First-principles data

With r2SCAN+rVV10, we obtain for B2 RhAl in Pm-3m a Poisson's ratio ν<sub>H</sub> in the Hill approximation of 0.288, a longitudinal acoustic velocity (polycrystalline average) of 6.667 km s⁻¹, a S-wave velocity of the polycrystalline material of 3.640 km s⁻¹ and a θ<sub>D</sub> from the mean sound velocity of 512.3 K.
When SrZrO3 (Pnma) is measured, the Poisson's ratio is 0.25. Calculations on cubic perovskite strontium zirconate with PBE yield a Poisson's ratio ν<sub>H</sub> in the Hill approximation of 0.255, a longitudinal acoustic velocity (polycrystalline average) of 7.262 km s⁻¹, a S-wave velocity of the polycrystalline material of 4.165 km s⁻¹ and a θ<sub>D</sub> from the mean sound velocity of 564.1 K.
Calculations on strontium selenide in Fm-3m (lattice fixed to that of SrTe) with PBEsol yield a Poisson's ratio ν<sub>H</sub> in the Hill approximation of 0.127, a longitudinal acoustic velocity (polycrystalline average) of 3.275 km s⁻¹, a S-wave velocity of the polycrystalline material of 2.141 km s⁻¹ and a θ<sub>D</sub> from the mean sound velocity of 211.2 K.
Calculations on C15 Ni<sub>2</sub>Sc with PBEsol yield a Poisson's ratio ν<sub>H</sub> in the Hill approximation of 0.305, a longitudinal acoustic velocity (polycrystalline average) of 6.108 km s⁻¹, a S-wave velocity of the polycrystalline material of 3.235 km s⁻¹ and a θ<sub>D</sub> from the mean sound velocity of 455.8 K.